1. Al3Ir in P63/mmc, isolated 1.07 nm thick (11-20) slab, at 300 K, for charge transport in the [1-100] direction in a slab of 5 atomic planes: RPBE on rescaled r2SCAN geometries (remark: not checked against measurements) width-normalized ballistic conductance at ΔEF = -0.2 eV 6.78 G₀/nm, width-normalized ballistic conductance at ΔEF = -0.1 eV 6.71 G₀/nm, width-normalized ballistic conductance at ΔEF = +0.1 eV 5.49 G₀/nm, width-normalized ballistic conductance at ΔEF = +0.2 eV 5.30 G₀/nm
2. AuAl2 in Fm-3m, isolated 2.97 nm thick (110) slab, at 300 K, for charge transport in the [001] direction in a slab of 14 atomic planes: PBEsol on rescaled r2SCAN geometries (remark: not checked against measurements) width-normalized ballistic conductance 23.7 G₀/nm, area-specific ballistic conductance G_bal/A 0.617 ×10¹⁵ S/m², ballistic conductance per area normalized to the bulk value 0.831, bulk-normalized conductivity (CRTA, same τ as bulk) 0.601
3. Co in P63/mmc, free-standing 1.84 nm thick (11-20) film, 15 atomic layers, 300 K, current along [1-100]: RPBE on rescaled PBEsol geometries (remark: not checked against measurements; a lower magnetic state may have been missed) width-normalized ballistic conductance at ΔEF = -0.2 eV 19.7 G₀/nm, width-normalized ballistic conductance at ΔEF = -0.1 eV 18.9 G₀/nm, width-normalized ballistic conductance at ΔEF = +0.1 eV 19.0 G₀/nm, width-normalized ballistic conductance at ΔEF = +0.2 eV 19.2 G₀/nm
4. Al3Hf in I4/mmm, isolated 0.66 nm thick (001) slab, D0_22, 3-layer slab with Al termination on both sides, T = 300 K, transport along [010]: PBEsol + non-self-consistent spin-orbit coupling on rescaled r2SCAN geometries (remark: not checked against measurements) width-normalized ballistic conductance at ΔEF = -0.2 eV 3.62 G₀/nm, width-normalized ballistic conductance at ΔEF = -0.1 eV 3.66 G₀/nm, width-normalized ballistic conductance at ΔEF = +0.1 eV 5.85 G₀/nm, width-normalized ballistic conductance at ΔEF = +0.2 eV 6.05 G₀/nm
5. TaSi2 in P6222, isolated 0.87 nm thick (0001) slab, at 300 K, for charge transport in the [11-20] direction in a slab of 4 atomic planes: r2SCAN (remark: not checked against measurements) width-normalized ballistic conductance 6.08 G₀/nm, area-specific ballistic conductance G_bal/A 0.539 ×10¹⁵ S/m², ballistic conductance per area normalized to the bulk value 1.44, bulk-normalized conductivity (CRTA, same τ as bulk) 1.20
6. TaC in Fm-3m, isolated 0.45 nm thick (100) slab, at 300 K, for charge transport in the [011] direction in a slab of 2 atomic planes: PBEsol + non-self-consistent spin-orbit coupling on rescaled r2SCAN geometries (remark: not checked against measurements) width-normalized ballistic conductance at ΔEF = -0.2 eV 5.66 G₀/nm, width-normalized ballistic conductance at ΔEF = -0.1 eV 5.82 G₀/nm, width-normalized ballistic conductance at ΔEF = +0.1 eV 6.42 G₀/nm, width-normalized ballistic conductance at ΔEF = +0.2 eV 6.62 G₀/nm
7. CuAl2 in I4/mcm, isolated 1.1 nm thick (100) slab, 11-layer slab, Al-terminated on both sides, outermost Al–Al interlayer spacing 1.09 Å before relaxation, ordered F adlayer on the top surface at 3.5 atoms/nm², transport along [010] at 300 K: PBEsol on rescaled r2SCAN geometries (remark: not checked against measurements; partly reconstructed from the ideal cut) width-normalized ballistic conductance 10.4 G₀/nm, area-specific ballistic conductance G_bal/A 0.729 ×10¹⁵ S/m², ballistic conductance per area normalized to the bulk value 0.763, bulk-normalized conductivity (CRTA, same τ as bulk) 0.597, ballistic conductance relative to the clean film along the same crystal direction 0.815
8. WC in P-6m2, isolated 3.03 nm thick (10-10) slab, thickness: 24 atomic layers, surfaces: nonequivalent, top termination: C, temperature: 300 K, current direction: [0001]: r2SCAN (remark: not checked against measurements; magnetic here, unlike the bulk, perhaps spuriously; functionals differ widely on its moments; another spin state competes) width-normalized ballistic conductance 14.0 G₀/nm, area-specific ballistic conductance G_bal/A 0.359 ×10¹⁵ S/m², ballistic conductance per area normalized to the bulk value 1.62, bulk-normalized conductivity (CRTA, same τ as bulk) 1.37, majority-spin ballistic conductance fraction G_maj/(G_maj + G_min) 48 %
9. ZrSi2 in Cmcm, isolated 0.73 nm thick (001) slab, at 300 K, for charge transport in the [100] direction in a slab of 4 atomic planes: PBEsol + non-self-consistent spin-orbit coupling on rescaled r2SCAN geometries (remark: not checked against measurements) width-normalized ballistic conductance at ΔEF = -0.2 eV 4.86 G₀/nm, width-normalized ballistic conductance at ΔEF = -0.1 eV 4.46 G₀/nm, width-normalized ballistic conductance at ΔEF = +0.1 eV 3.77 G₀/nm, width-normalized ballistic conductance at ΔEF = +0.2 eV 3.80 G₀/nm
10. TaP in I41md, free-standing 1.14 nm thick (001) film, 8 atomic layers, unlike faces with the top one Ta-terminated, with 9 N atoms/nm² adsorbed in an ordered layer on the top face, 300 K, current along the less conductive in-plane <100> axis: RPBE on rescaled r2SCAN geometries (remark: not checked against measurements) width-normalized ballistic conductance 4.95 G₀/nm, area-specific ballistic conductance G_bal/A 0.334 ×10¹⁵ S/m², ballistic conductance per area normalized to the bulk value 6.63, bulk-normalized conductivity (CRTA, same τ as bulk) 4.70